Simulation summary

formula	system	functional	result
fourth intermediate in the aqueous cleavage of the Si-O bond of Si(OH)F2-OSiH3 (a cluster model of SiO2) by H2F3⁻	3 further explicit waters, etchant at 1 mol/L, associative path; at this point: adduct	B3LYP-D4/C-PCM	d(Si–O) for the bond to the leaving group 1.856 Å
intermediate for Si-O bond breaking in SiO2 wet etching by aqueous F⁻ (cluster model Si(OH)3-OSiH3)	no further explicit waters, etchant at 1 mol/L, associative path; at this point: adduct	B3LYP-D4/C-PCM	d(Si–O) for the bond to the leaving group 1.729 Å; new Si–F bond length 1.786 Å; angle between the newly bound group and the leaving group at the reaction center 179 °
second intermediate in the aqueous cleavage of the Si-O bond of Si(OH)F2-OSiH3 (a cluster model of SiO2) by F⁻	2 further explicit waters, etchant at 1 mol/L, associative path; at this point: adduct	B3LYP-D4/C-PCM	d(Si–O) for the bond to the leaving group 1.706 Å
the first transition state in the aqueous cleavage of the Si-O bond of Si(OH)3-OSiH3 (a cluster model of SiO2) by H2F3⁻	3 further explicit waters, etchant at 1 mol/L, associative path; at this point: Si-F forms and H transfer	B3LYP-D4/C-PCM	d(Si–O) for the bond to the leaving group 1.633 Å; abs(ν_imag) 154 cm-1; length of the partially formed Si-F bond 2.193 Å; angle θ between the incipient bond and the bond to the leaving group (LG) 83 °
the second transition state in the aqueous cleavage of the Si-O bond of Si(OSiH3)2F-OSiH3 (a cluster model of SiO2) by water (helped by H3PO4)	3 further explicit waters, etchant at 1 mol/L, associative path; at this point: H transfer	B3LYP-D4/C-PCM	d(Si–O) for the bond to the leaving group 1.658 Å; abs(ν_imag) 573 cm-1
second intermediate in the aqueous cleavage of the Si-O bond of SiH(OH)2-OSiH3 (a cluster model of hydrogen silsesquioxane) by HF with H3O⁺	3 further explicit waters, etchant at 1 mol/L, its parts already together, associative path; at this point: adduct	B3LYP-D4/C-PCM	d(Si–O) for the bond to the leaving group 2.025 Å; new Si–F bond length 1.681 Å; angle between the newly bound group and the leaving group at the reaction center 179 °
TS2 of the aqueous Si(OSiH3)2(OH)-OSiH3 + H2O reaction assisted by H2SO4 (Si–O cleavage, cluster model of SiO2)	3 further explicit waters, etchant at 1 mol/L, its parts already together, associative path; at this point: H transfer	B3LYP-D4/C-PCM	d(Si–O) for the bond to the leaving group 1.840 Å; abs(ν_imag) 528 cm-1
first transition state in the aqueous cleavage of the Si-O bond of Si(OH)2-O in the ring Si(OH)2O(SiH2O)4 (a cluster model of SiO2) by HF with H3O⁺	3 further explicit waters, etchant at 1 mol/L, its parts already together, associative path; at this point: Si-F forms and H transfer	B3LYP-D4/C-PCM	d(Si–O) for the bond to the leaving group 1.673 Å; abs(ν_imag) 215 cm-1; length of the partially formed Si-F bond 2.197 Å; angle θ between the incipient bond and the bond to the leaving group (LG) 177 °
second intermediate in the aqueous cleavage of the Si-O bond of Si(OH)3-OGe(OH)3 (a cluster model of SiGe's oxide) by water	3 further explicit waters, in pure water, associative path; at this point: adduct	B3LYP-D4/C-PCM	d(Si–O) for the bond to the leaving group 1.804 Å